First-principles data

When B2 ScPd is calculated with phonons alone in r2SCAN, at 300 K, the mean free path of conduction electrons at 300 K with the r2SCAN meta-GGA is 7.7 nm.
We ran phonons alone in r2SCAN, at 300 K on cubic MgCu4In (F-43m) and found that its mean free path of conduction electrons at 300 K with the r2SCAN meta-GGA is 10.8 nm.
We ran phonons alone in r2SCAN, at 300 K on tetragonal TiCuSiAs (P4/nmm) and found that its mean free path of conduction electrons at 300 K with the r2SCAN meta-GGA is 11.4 nm.
When tetragonal KCu4Se3 (P4/mmm) is calculated with phonons alone in r2SCAN, at 300 K, the mean free path of conduction electrons at 300 K with the r2SCAN meta-GGA is 4.2 nm.
We ran phonons alone in r2SCAN, at 300 K on orthorhombic Ti2TaB4 (Imm2) and found that its mean free path of conduction electrons at 300 K with the r2SCAN meta-GGA is 14.5 nm.
We ran phonons alone in r2SCAN, at 300 K on SrLaPt2Sb2 (P-6m2) and found that its mean free path of conduction electrons at 300 K with the r2SCAN meta-GGA is 6.7 nm.
We ran phonons alone in r2SCAN, at 300 K on Cu3AlSn (P-6m2) and found that its mean free path of conduction electrons at 300 K with the r2SCAN meta-GGA is 22.0 nm.
We ran phonons alone in r2SCAN, at 300 K on hexagonal lithium monoboride (P6_3/mmc) and found that its mean free path of conduction electrons at 300 K with the r2SCAN meta-GGA is 16.5 nm.
When tetragonal V2Ru (I4/mmm) is calculated with phonons alone in r2SCAN, at 300 K, the mean free path of conduction electrons at 300 K with the r2SCAN meta-GGA is 8.7 nm.
When CaPtCd (P-62m) is calculated with phonons alone in r2SCAN, at 300 K, the mean free path of conduction electrons at 300 K with the r2SCAN meta-GGA is 17.9 nm.
When hexagonal SrPtSb (P-6m2) is calculated with phonons alone in r2SCAN, at 300 K, the mean free path of conduction electrons at 300 K with the r2SCAN meta-GGA is 6.3 nm.
We ran phonons alone in r2SCAN, at 300 K on rhombohedral RhAgH2 (R-3m) and found that its mean free path of conduction electrons at 300 K with the r2SCAN meta-GGA is 16.1 nm.
When tetragonal Ni6SiSb (P4/mmm) is calculated with phonons alone in r2SCAN, at 300 K, the mean free path of conduction electrons at 300 K with the r2SCAN meta-GGA is 8.4 nm.
When rhombohedral Pd3Tl2Se2 (R-3m) is calculated with phonons alone in r2SCAN, at 300 K, the mean free path of conduction electrons at 300 K with the r2SCAN meta-GGA is 3.1 nm.
We ran phonons alone in r2SCAN, at 300 K on SrIrGe3 (I4mm) and found that its mean free path of conduction electrons at 300 K with the r2SCAN meta-GGA is 8.0 nm.
When cubic ScHfOs2 (Fm-3m) is calculated with phonons alone in r2SCAN, at 300 K, the mean free path of conduction electrons at 300 K with the r2SCAN meta-GGA is 19.7 nm.